Computed values

Q: What does RPBE + transition-state theory with a kT/h prefactor give for intact Al–O bond near the amorphous Al2O3/amorphous In3GaZn2O8 interface (2.8 Å into the amorphous Al2O3 from interface 2, total charge 0, reaction: among the atoms of Al-O + HF, a step that breaks O-Al, Al-O, Al-O and O-H and forms Al-O, Al-O and O-H) (remark: one path at one site in one model; a more direct path may be much lower; an end point may not be fully relaxed; more than one step, with one saddle converged; not checked against measurements)?
A: The log10 kf (kf in s⁻¹, ZPE-corrected) at 125 °C is 5.8, the log10 kf (kf in s⁻¹, ZPE-corrected) at 400 °C is 8.9, the log10 kr (s⁻¹, ZPE-corrected, T = 125 °C) is 4.5 and the log10 kr (s⁻¹, ZPE-corrected, T = 400 °C) is 8.2.

Task: estimate the G0W0@r2SCAN + r2SCAN relaxation energies result for a K dopant on a Ga site (K_Ga) in GaAs (gallium(III) arsenide) (remark: spin-orbit coupling matters here, and is left out; not converged with the cell's size; not checked against measurements).
Answer: E(2-/-) - E_VBM 0.84 eV

Task: estimate the PBE0-D3(BJ)/SMD//B3LYP-D4 with 12 explicit outer waters result for the aqueous-phase deprotonation reaction [In(H2PO4)(H2O)5]²⁺ → [In(HPO4)(H2O)5]⁺ + H⁺ (ligand, in any protonation state: phosphate) (remark: the same calculation in ωB97M-V/SMD missed its lab check; the method's mean absolute error on like measurements is 2.2 log units).
Answer: pKa value at 25 °C -0.9

Q: What does HSE06 on r2SCAN geometries give for an O atom (neighbours Ga at 1.89 Å (which has 5 O), Zn at 1.94 Å (4 O), Zn at 1.94 Å (4 O); 3.45 Å from the defect) at interstitial H (charge -1; as H on metal; nearest metals Zn at 1.6 Å, In at 2.1 Å, Zn at 2.5 Å, Ga at 2.5 Å and Zn at 3.2 Å) in a-In–Ga–Zn–O with cation ratio In:Ga:Zn = 2:1:2 (remark: such values missed their lab check; a learned potential made the glass; usually not the lowest form at this charge; includes a lasting rearrangement of the glass; the sign means little, as η is near 1)?
A: The C_Q(¹⁷O) is 3.20 MHz and the asymmetry parameter of the nuclear quadrupole interaction is 0.94.

Task: estimate the optB88-vdW//rev-vdW-DF2 result for the transfer of one hydrogen atom from HCOOH* to the surface, leaving HCOO*, on Mo(110) initially covered with 2.3 Cp rings/nm² (1.75 nm² cell) (remark: the same calculation in rev-vdW-DF2 missed its lab check on clean surfaces' barriers).
Answer: activation energy from the adsorbed reactant 0.53 eV and activation energy of the reverse reaction from the separately adsorbed products 1.83 eV

Q: What does r2SCAN+rVV10//rev-vdW-DF2 give for scission of surface-bound Co(CO)2(NO) into surface-bound Co(CO)(NO) and CO on Co(0001) (remark: the same calculation in rev-vdW-DF2 missed its lab check)?
A: The activation energy from the adsorbed reactant is 0.37 eV.

Task: estimate the r2SCAN result for F_i diffusion in PtAl2 (platinum dialuminide) (space group Fm-3m) (at the highest saddle for diffusion in three dimensions, F next to 3 Al).
Answer: closest F-Al contact 1.85 angstrom, distance from F to the nearest ideal Al lattice site 1.86 angstrom and F hop length 0.82 angstrom

Q: What does HSE06 give for near-interfacial V_O in an amorphous HfO2/InGaZn4O7 bilayer, both layers amorphous (2.9 Å into the amorphous InGaZn4O7 from interface 2, at a site bonded to 1 Ga + 3 Zn) (remark: one site in one model; one charge is only metastable; the glass itself may hold the carrier; this method missed its lab check; includes rebonding)?
A: The vertical transition level relative to the a-InGaZn4O7 valence band maximum, q = 0 → +1 is 1.64 eV, the E(q = +1, geometry of q = 0) − E(q = +1, relaxed geometry) is 1.14 eV and the ΔQ (+1/0) is 9.1 amu^½ Å.